Computed values

crystal, symmetry, theory, average volume per atom [Å3/atom]
AlPd4Ag2, "P1, no. 1", DFT-r2SCAN, 15